[DFT (r2SCAN)] La2VIr4Si3 (P-4m2, #115): mean Bader basin volume (La) = 19.5 Å³, mean Bader basin volume (V) = 10.7 Å³, mean Bader basin volume (Ir) = 23.0 Å³, mean Bader basin volume (Si) = 12.0 Å³
[DFT (r2SCAN)] Rb2AgBrF8 (Immm): mean Bader basin volume (Rb) = 24.8 Å³, mean Bader basin volume (Ag) = 13.5 Å³, mean Bader basin volume (Br) = 18.7 Å³, mean Bader basin volume (F) = 14.7 Å³
[DFT (r2SCAN)] Cs3BiF8 (P63mc, #186): mean Bader basin volume (Cs) = 35.2 Å³, mean Bader basin volume (Bi) = 11.6 Å³, mean Bader basin volume (F) = 16.5 Å³
[DFT (r2SCAN)] La3IrIn2 (Cmmm, #65): mean Bader basin volume (La) = 26.1 Å³, mean Bader basin volume (Ir) = 31.7 Å³, mean Bader basin volume (In) = 37.2 Å³
[DFT (r2SCAN)] Hf2ZrIrAu2Ga3 (Amm2, #38): mean Bader basin volume (Hf) = 14.1 Å³, mean Bader basin volume (Zr) = 14.2 Å³, mean Bader basin volume (Ir) = 23.2 Å³, mean Bader basin volume (Au) = 25.6 Å³, mean Bader basin volume (Ga) = 14.6 Å³
[DFT (r2SCAN)] Hf2Ir3Al (P63/mmc): mean Bader basin volume (Hf) = 13.3 Å³, mean Bader basin volume (Ir) = 22.0 Å³, mean Bader basin volume (Al) = 5.1 Å³
[DFT (r2SCAN)] ZnAs2 (P43212, #96): mean Bader basin volume (Zn) = 16.9 Å³, mean Bader basin volume (As) = 26.5 Å³
[DFT (r2SCAN)] Cr4Fe (C2/m, #12): mean Bader basin volume (Cr) = 12.2 Å³, mean Bader basin volume (Fe) = 13.4 Å³
[DFT (r2SCAN)] Y3Mg3IrCuGa (P-6, #174): mean Bader basin volume (Y) = 17.3 Å³, mean Bader basin volume (Mg) = 8.4 Å³, mean Bader basin volume (Ir) = 39.8 Å³, mean Bader basin volume (Cu) = 39.6 Å³, mean Bader basin volume (Ga) = 38.0 Å³
[r²SCAN+rVV10] BaHgI4 (I41/amd, #141): mean Bader basin volume (Ba) = 28.8 Å³, mean Bader basin volume (Hg) = 27.9 Å³, mean Bader basin volume (I) = 52.7 Å³
[DFT (r2SCAN)] ScHf2Ni2 (P4/mbm, #127): mean Bader basin volume (Sc) = 13.0 Å³, mean Bader basin volume (Hf) = 16.6 Å³, mean Bader basin volume (Ni) = 20.0 Å³
[DFT (r2SCAN)] Pb2In(PO4)(P2O7) (P21/c): mean Bader basin volume (Pb) = 21.9 Å³, mean Bader basin volume (In) = 11.3 Å³, mean Bader basin volume (P) = 2.8 Å³, mean Bader basin volume (O) = 15.3 Å³
[DFT (r2SCAN)] BaNiN3 (C2/m, #12): mean Bader basin volume (Ba) = 28.1 Å³, mean Bader basin volume (Ni) = 16.5 Å³, mean Bader basin volume (N) = 16.6 Å³
[r²SCAN+rVV10] C3H10Cl2N2Pt (Pbcm, #57): mean Bader basin volume (N) = 11.1 Å³, mean Bader basin volume (H) = 5.2 Å³, mean Bader basin volume (Pt) = 20.7 Å³, mean Bader basin volume (C) = 8.0 Å³, mean Bader basin volume (Cl) = 30.1 Å³
[DFT (r2SCAN)] Sr2Au3Ga4Bi (P-4m2, #115): mean Bader basin volume (Sr) = 19.7 Å³, mean Bader basin volume (Au) = 28.5 Å³, mean Bader basin volume (Ga) = 18.6 Å³, mean Bader basin volume (Bi) = 29.0 Å³
[r²SCAN+U] CrSnO4 (I-4m2, #119): mean Bader basin volume (Cr) = 7.2 Å³, mean Bader basin volume (Sn) = 10.2 Å³, mean Bader basin volume (O) = 13.8 Å³
[DFT (r2SCAN)] Nb4VMo3 (Pmmm): mean Bader basin volume (Nb) = 15.8 Å³, mean Bader basin volume (V) = 13.3 Å³, mean Bader basin volume (Mo) = 18.6 Å³
[r²SCAN+rVV10] Tl5In2GaSe8 (P-42m, #111): mean Bader basin volume (Tl) = 26.9 Å³, mean Bader basin volume (In) = 19.5 Å³, mean Bader basin volume (Ga) = 14.2 Å³, mean Bader basin volume (Se) = 31.5 Å³
[DFT (r2SCAN)] YTaN2 (Pnma, #62): mean Bader basin volume (Y) = 12.3 Å³, mean Bader basin volume (Ta) = 13.1 Å³, mean Bader basin volume (N) = 12.4 Å³
[DFT (r2SCAN)] CaPd2In7 (I4/mmm): mean Bader basin volume (Ca) = 14.1 Å³, mean Bader basin volume (Pd) = 22.2 Å³, mean Bader basin volume (In) = 24.8 Å³
[DFT (r2SCAN)] La4Au2O9 (Pbcn, #60): mean Bader basin volume (La) = 18.7 Å³, mean Bader basin volume (Au) = 16.7 Å³, mean Bader basin volume (O) = 13.9 Å³
[DFT (r2SCAN)] ScAl5 (Cmmm): mean Bader basin volume (Sc) = 11.6 Å³, mean Bader basin volume (Al) = 17.9 Å³
[r²SCAN+rVV10] Tl(NH3)2Br (C2/c, #15): mean Bader basin volume (Tl) = 34.8 Å³, mean Bader basin volume (N) = 17.4 Å³, mean Bader basin volume (H) = 4.1 Å³, mean Bader basin volume (Br) = 39.7 Å³
[r²SCAN+U] CuZnF4 (C2/c): mean Bader basin volume (Cu) = 9.7 Å³, mean Bader basin volume (Zn) = 8.8 Å³, mean Bader basin volume (F) = 12.4 Å³